Compound; Space group; Functional; Result
AuSbS₂; P1̄, No. 2; r²SCAN+rVV10; "mean net atomic charge of Au from Bader analysis 0.13 e; mean net atomic charge of Sb from Bader analysis 1.23 e; mean net atomic charge of S from Bader analysis -0.68 e"
Zn₂PdMgBa; Imm2, No. 44; DFT (r2SCAN); "mean net atomic charge of Ba from Bader analysis 1.19 e; mean net atomic charge of Mg from Bader analysis 1.38 e; mean net atomic charge of Pd from Bader analysis -1.43 e; mean net atomic charge of Zn from Bader analysis -0.57 e"
La4Ru2Ag; Cc; DFT (r2SCAN); "mean net atomic charge of La from Bader analysis 1.10 e; mean net atomic charge of Ru from Bader analysis -1.66 e; mean net atomic charge of Ag from Bader analysis -1.09 e"
HfMnP; Pnma; DFT (r2SCAN); "mean net atomic charge of Hf from Bader analysis 1.52 e; mean net atomic charge of Mn from Bader analysis 0.19 e; mean net atomic charge of P from Bader analysis -1.71 e"
Ti₄SiP; P4/mcc, No. 124; DFT (r2SCAN); "mean net atomic charge of Ti from Bader analysis 0.83 e; mean net atomic charge of Si from Bader analysis -1.67 e; mean net atomic charge of P from Bader analysis -1.66 e"
Rh₂Ti₃Si₃; Cmcm, No. 63; DFT (r2SCAN); "mean net atomic charge of Ti from Bader analysis 1.39 e; mean net atomic charge of Rh from Bader analysis -1.47 e; mean net atomic charge of Si from Bader analysis -0.42 e"
FePaAsN; P4/nmm, No. 129; DFT (r2SCAN); "mean net atomic charge of Pa from Bader analysis 2.33 e; mean net atomic charge of Fe from Bader analysis 0.41 e; mean net atomic charge of As from Bader analysis -1.21 e; mean net atomic charge of N from Bader analysis -1.53 e"
RhTmB₄; Pbam, No. 55; DFT (r2SCAN); "mean net atomic charge of Tm from Bader analysis 1.78 e; mean net atomic charge of Rh from Bader analysis -0.15 e; mean net atomic charge of B from Bader analysis -0.41 e"
KMoO₆P; Fddd, No. 70; DFT (r2SCAN); "mean net atomic charge of K from Bader analysis 0.91 e; mean net atomic charge of Mo from Bader analysis 2.84 e; mean net atomic charge of P from Bader analysis 3.88 e; mean net atomic charge of O from Bader analysis -1.27 e"
C₃HAg₂N₃O₃; C2/c, No. 15; r²SCAN+rVV10; "mean net atomic charge of Ag from Bader analysis 0.62 e; mean net atomic charge of C from Bader analysis 1.95 e; mean net atomic charge of O from Bader analysis -1.25 e; mean net atomic charge of N from Bader analysis -1.31 e; mean net atomic charge of H from Bader analysis 0.55 e"
Ni₄HoB; P6/mmm, No. 191; DFT (r2SCAN); "mean net atomic charge of Ho from Bader analysis 1.60 e; mean net atomic charge of Ni from Bader analysis -0.32 e; mean net atomic charge of B from Bader analysis -0.32 e"
Ge₂TeS₂; Cc, No. 9; r²SCAN+rVV10; "mean net atomic charge of Ge from Bader analysis 0.84 e; mean net atomic charge of Te from Bader analysis -0.16 e; mean net atomic charge of S from Bader analysis -0.76 e"
Al₈Au₄BaGe; P4mm, No. 99; DFT (r2SCAN); "mean net atomic charge of Ba from Bader analysis 1.23 e; mean net atomic charge of Au from Bader analysis -3.38 e; mean net atomic charge of Al from Bader analysis 1.77 e; mean net atomic charge of Ge from Bader analysis -1.87 e"
1H-AlCaSi; P6̄m2, No. 187; DFT (r2SCAN); "mean net atomic charge of Ca from Bader analysis 1.36 e; mean net atomic charge of Al from Bader analysis 1.22 e; mean net atomic charge of Si from Bader analysis -2.58 e"
ThRhP; P63/mmc; DFT (r2SCAN); "mean net atomic charge of Th from Bader analysis 1.92 e; mean net atomic charge of Rh from Bader analysis -0.86 e; mean net atomic charge of P from Bader analysis -1.06 e"
PuBa₂LiO₆; Fm3̄m, No. 225; r²SCAN+U; "mean net atomic charge of Li from Bader analysis 0.91 e; mean net atomic charge of Ba from Bader analysis 1.62 e; mean net atomic charge of Pu from Bader analysis 2.65 e; mean net atomic charge of O from Bader analysis -1.13 e"